At the HISS level, C_O + H near the interface of amorphous HfO<sub>2</sub> on amorphous In<sub>3</sub>GaZn<sub>2</sub>O<sub>8</sub> (2.5 Å into the amorphous In3GaZn2O8 from interface 1) (remark: one site in one model; one charge is only metastable; the glass itself may hold the carrier; the passivant doesn't stay bonded at the defect; includes a wider rearrangement of the stack; its depth differs with its charge; the same calculation in HSE06 missed its lab check) shows a trap energy E<sub>T</sub> − E<sub>V</sub> for the +5/+4 transition, with respect to the a-In<sub>3</sub>GaZn<sub>2</sub>O<sub>8</sub> valence band of 3.21 eV, a trap energy E<sub>T</sub> − E<sub>V</sub> for the +3/+2 transition, with respect to the a-In<sub>3</sub>GaZn<sub>2</sub>O<sub>8</sub> valence band of 3.91 eV and a trap energy E<sub>T</sub> − E<sub>V</sub> for the +3/-1 transition, with respect to the a-In<sub>3</sub>GaZn<sub>2</sub>O<sub>8</sub> valence band of 3.20 eV.